{"formula": "α-alumina", "case": "complex formed by substitutional Mg on the Al site and substitutional C on the O site, charge 0, spin 1/2, about C1 symmetry, nucleus: Al with 5 O at 1.79 to 2.06 Å and 1 C at 2.00 Å, 2.0 Å from the atom with the most spin", "xc": "HSE", "remark": "the isotropic part lacks core polarization", "isotropic hyperfine parameter a for ²⁷Al [MHz]": 14.9, "²⁷Al anisotropic hyperfine constant b (A∥ = a + 2b) [MHz]": 5.55}
{"formula": "aluminum nitride (AlN)", "case": "complex formed by substitutional Li on the Al site and substitutional Ga on the Al site, charge -1, spin 1/2, about Cs symmetry, nucleus: Al with 4 N at 1.87 to 1.91 Å, 1.88 Å from the atom with the most spin, mean of 2 alike", "xc": "HSE", "remark": "the isotropic part lacks core polarization", "isotropic hyperfine parameter a for ²⁷Al [MHz]": -27.3, "²⁷Al anisotropic hyperfine constant b (A∥ = a + 2b) [MHz]": 1.07}